Simulation summary

the reaction Ru(Me-amd)2(CO)2* → Ru(Me-amd)(CO)2* + Me-amd* on Ru(10-15) precovered with 11.8 H per nm², 1.69 nm² cell, Me-amd: N,N'-dimethylacetamidinate by rev-vdW-DF2 (remark: this method missed its lab check on clean surfaces' barriers; the barrier may be far too high, as the path may not begin at the reactant's lowest pose; the saddle has no imaginary mode on a rigid slab; any barrier to entering the layer is left out) -> energy of the transition state relative to the gas-phase reactant -3.64 eV